Calculated properties

- Al3P2As in P3m1, No. 156, uniaxial [1-100] strain of +0.75%: WC atomic volume 21 Å^3/atom
- 3R-molybdenum diselenide in R3m, No. 160: r²SCAN+D3(BJ) cell length a 3.305 Å, length of lattice vector c 19.45 Å, mass per unit volume 6.871 g/cc, mean NN distance 2.526 Å, smallest first-neighbour distance of selenium 2.526 Å, distance from selenium to the furthest atom in its first coordination sphere 2.527 Å; vs observed: a = 3.292, c = 19.392 Å (3R); MoSe2 (hexagonal, P63/mmc): density 6.9 g/cm³ (298 K)